First-principles data

According to r²SCAN, In segregated at the Σ7 (21-30)[0001] symmetric tilt grain boundary in hcp Ru (on a Ru site at a distance of 2.3 Å from the grain boundary plane, 1 solute atom per 0.61 nm² of boundary) (remark: this method missed its lab check) has a ΔE_seg (bulk Ru substitutional reference, negative = exothermic segregation) of -0.85 eV.
According to ωB97M-V//ωB97X-D3(BJ), the unimolecular decomposition Ni(O)H⁻ → H + NiO⁻ in vacuum (remark: not checked against measurements; unsure, as CCSD(T) disagrees; a ground state's spin is unsure) has a dissociation energy at 0 K of 3.47 eV.
According to r²SCAN, a Zn atom (bonded to 5 O; 3.56 Å from the defect) at interstitial H (charge -1; as a hydroxyl; nearest metals Zn at 2.5 Å, Zn at 2.5 Å, Ga at 2.7 Å, In at 2.9 Å and Ga at 3.0 Å) in a-InGaZnO4 (remark: not checked against measurements; a learned potential made the glass; it may ionize in a larger cell; metals trap two of the electrons, and in HSE06 such forms are almost never as stable as charge +1; without the cell's charged background, about 0.2 eV higher per unit of positive charge; with the core hole its sign may differ) has an initial-state Zn 1s core-level shift (CLS) from the mean Zn binding energy in the defect-free film of -0.34 eV and an initial-state Zn 1s core-level binding energy shift relative to the same atom in the defect-free structure of 0.11 eV.
At the optB88-vdW//rev-vdW-DF2 level, MoOCl3* + Zn* → MoOCl2* + ZnCl* on Mo(110) (remark: the same calculation in rev-vdW-DF2 missed its lab check; only an estimate, as no saddle converged) shows an activation barrier from reactants adsorbed at infinite separation of 0.67 eV.
According to ωB97M-V//r2SCAN+rVV10, SiCl4 on H-terminated Si0.5Ge0.5(100)-(2×1), with one H per dimer atom (non-dissociative adsorption, θ = 0.82 nm⁻²) (remark: not checked against measurements; one random arrangement of the alloy) has an energy of adsorption, negative when adsorption is favorable of -0.43 eV.
According to ωB97M-V//ωB97X-D3(BJ), the gas-phase dissociative electron attachment e⁻ + MoOCl(NEt2) → MoOCl + NEt2⁻ (remark: not checked against measurements; a ground state's spin is unsure) has a thermodynamic threshold (T = 0 K) of 2.67 eV.
At the LAK on r2SCAN geometries level, a Zn atom (bonded to 4 O at 1.92 to 2.05 Å) in Ga-Zn-O in the amorphous phase (Ga:Zn at. ratio 5:1) (quenched, defect-free, sample ID 2) (remark: such values missed their lab check; a learned potential made the glass) shows a C_Q (e²qQ/h) of ⁶⁷Zn of 45.0 MHz.
According to HSE06 ΔSCF on r2SCAN geometries, a hydroxyl's O at interstitial H (charge -1; with two electrons trapped on metals) in Ga-Zn-O in the amorphous phase (Ga:Zn at. ratio 2:1) (remark: a learned potential made the glass; most sites include a lasting rearrangement of the glass; most sites are probably less stable than at charge +1) has a 1σ spread of the O 1s core-level binding-energy shift over 6 sites of 0.52 eV.